1. CaHfNi2C2 (P-4m2): DFT (r2SCAN) density of states within about 0.2 eV of the Fermi energy 0.428 states/eV per atom